Simulation summary

| Compound | Case | Functional | Remark | Result |
|---|---|---|---|---|
| one F atom replacing one O atom in a-InGaZnO4 | on O site, pre-defect bond distances to Zn/In/In = 1.96/2.03/2.08 Å, EC − EF = 0, w.r.t. ½F2 and ½O2 | HISS | a learned potential made the glass; not checked against measurements; one site in one model; the ion has left its site, so it's more like an interstitial near a neutral vacancy; includes a lasting rearrangement of the glass | E^f (q = -1) -0.95 eV |
| otherwise clean Si(001)-(2×1) with the first atom dimerised to one As atom | reaction Cl* + H* → HCl(g) (recombinative desorption) at neighbouring atoms of two dimers in one row (Si-Cl and Si-H), lateral cell area of 2.36 nm² | transition-state theory on rev-vdW-DF2//r2SCAN+rVV10 | r2SCAN+rVV10 missed its lab check on barriers; the saddle may be that of another motion | lg(k/s⁻¹) at 400 °C -5.9; lg(k/s⁻¹) at 600 °C -1.1; lg(k/s⁻¹) at 800 °C 1.9; lg(k/s⁻¹) at 1000 °C 3.9 |
| gaseous GeCl(NMe2) | name: chloro(dimethylamido)germanium | ωB97M-V without VV10//ωB97X-D3(BJ) | not checked against measurements | static isotropic electronic polarizability α_iso 12.3 Å³ |
| hydroxylated rutile SnO2(110), with 4.7 terminal OH and 4.7 bridging OH per nm² | reaction O-H* + InCl3 → O-InCl2* + HCl (first ligand exchange), 1.29 nm² cell | r2SCAN+rVV10 | not checked against measurements; other bonds change too; sensitive to the slab's thickness | E(separated products) − E(separated reactants) -0.55 eV; E(adsorbed products) − E(separated reactants), before desorption -0.83 eV; ΔE_des of the gaseous product 0.28 eV |